We ran r2SCAN on an O atom (bonded to 1 In, 1 Ga and 2 Zn; 3.81 Å from the defect) at interstitial H (charge -1; as a hydroxyl; nearest metals Zn at 2.5 Å, Ga at 2.6 Å, Ga at 2.6 Å, Zn at 2.7 Å and In at 3.0 Å) in InGaZnO4 in the amorphous state (remark: not checked against measurements; a learned potential made the glass; it may ionize in a larger cell; metals trap two of the electrons, and in HSE06 such forms are almost never as stable as charge +1; includes a lasting rearrangement of the glass; without the cell's charged background, about 0.2 eV higher per unit of positive charge; with the core hole its sign may differ) and found that its initial-state O 1s binding-energy shift (relative to its element's mean in the defect-free film) is 0.08 eV and its initial-state O 1s binding-energy shift (relative to the same atom without the defect) is 0.17 eV.